DFT results

Compound  Symmetry  Case  Theory  Remark  Result
Sr₄Mg₂SbAs₃  Cm  -  DFT-LDA  doubtful: it includes the strain energy of another functional's geometry  heat of formation -1.06 eV atom⁻¹
CdSnPAs  I212121  +2% biaxial strain in the (100) plane  DFT (PBEsol)  -  mean atomic volume 26.8 A^3/atom
WPt2Co  Cmmm  -  PBEsol+DMFT  -  maximum dynamically screened moment of a d shell in the paramagnetic state 1.679 μB; largest unscreened (instantaneous) d-shell local moment 1.879 μB
Nb2Pt  I4/mcm  -  DFT-LDA  doubtful: it includes the strain energy of another functional's geometry  heat of formation -0.37 eV atom⁻¹
La-Cu-In compound La₂Cu₂In  Immm  -  PET-OMat-S (machine-learned potential)  without LO-TO splitting  top zone-centre optical mode 154 cm^-1
ZnScAlSe₃Te  P1  lattice fixed to that of ZnGaAlSe₃Te  DFT (PBEsol)  -  calculated minimum direct energy gap 1.752 eV
tin silicide SnSi₉  I4̄  -  GFN1-xTB (tight binding)  doubtful  electron band mass 0.39 m0
magnesium cadmium zinc sulfide MgCd₂Zn₂S₅  Imm2  (001) in-plane biaxial strain of -1%  TM  -  calculated band gap 1.77 eV
SrAlGaB₂O₇  R3  (0001) in-plane biaxial strain of -1.5%  r2SCAN0  -  calculated band gap 7.24 eV
Mg3CdO4  P3m1  -  DFT (PBEsol)  -  θ_D from elastic constants 429.2 K
lead platinum sulfide Pb₂PtS₆  C2/m  -  rev-vdW-DF2  -  mean atomic volume 21.4 A^3/atom
Mg-Zr-Ir-In compound MgZrIrIn  F4̄3m  uniaxial strain ∥ [110]: -1.5%  DFT (r2SCAN)  -  ε(0) 35.1
Cs2SeF2BrCl3  Fmm2  -  DFT (r2SCAN)  -  calculated band gap 2.59 eV
Ruddlesden-Popper Ba2ZrO4  I4/mmm  -1.5% biaxial strain in the (001) plane  RS-DDH+SOC  -  calculated band gap 5.41 eV
Heusler YCu2In  Fm-3m  -  DFT (PBEsol)  -  electronic mean free path ℓ at 300 K 9.274 nm
CaCo2SiGa  I4mm  -  MACE-MPA-0 (machine-learned potential)  -  lowest q = 0 optical phonon frequency ν_opt (minus sign if imaginary) 135.0 cm^-1